Calculated properties

DFT (PBEsol) run on kappa-AlFe3C (space group Pm-3m) finished: unit-cell parameter a = 3.728 Å, crystal density = 6.617 g/cm^3, mean distance to the closest neighbouring atom = 2.019 Å [experimental value: a = 3.758 Å (CaTiO3 type)]